r2SCAN gives triclinic SnMgSb in P1, no. 1 (remark: doubtful) a theoretical energy gap between occupied and unoccupied states of 0.000 eV.